First-principles data

Compound, Symmetry, System, Theory, Birefringence at a wavelength of 532 nm, Shortest phase-matched second-harmonic wavelength [nm]
triclinic rubidium hydrogen sulfate, P1, wavelength: 532, "crystal optics for second-harmonic generation (r²SCAN's bands, shifted to HSE06's gap)", 0.052, 220